First-principles data

| Compound | Case | Functional | Remark | Result |
|---|---|---|---|---|
| CoF2(110) slab | reaction Co* + 2 F* + 2 CH4(g) → Co vacancy + Co(CH3)2(g) + 2 HF(g) at a top Co atom (originally bonded to 5 F), 1.25 nm² surface cell | HSE06-D3(BJ)//r2SCAN+rVV10 | r2SCAN+rVV10 missed its lab check on which materials etch | overall reaction energy per atom removed 7.07 eV |
| amorphous In-Ga oxide (In:Ga = 1:2) | O atom (bonded to 2 In and 1 Ga; 3.72 Å from the defect) at an O vacancy holding one H (charge -1; as H on metal; the missing O was bonded to 2 In and 1 Ga; nearest metals Ga at 1.6 Å, In at 2.4 Å, In at 2.5 Å, Ga at 3.2 Å and Ga at 3.4 Å) | DFT (r2SCAN) | not checked against measurements; a learned potential made the glass; metals trap two of the electrons, and in HSE06 such forms are almost never as stable as charge +1; includes a lasting rearrangement of the glass; without the cell's charged background, about 0.2 eV higher per unit of positive charge; with the core hole its sign may differ | initial-state O 1s binding-energy shift (relative to its element's mean in the defect-free film) -0.71 eV; initial-state O 1s binding-energy shift (relative to the same atom without the defect) -0.07 eV |